Formula  Functional  Energy of the sextet relative to the quartet [kJ/mol]
gaseous CoOCl2  PBE0-D3(BJ)//ωB97X-D3(BJ)  21.6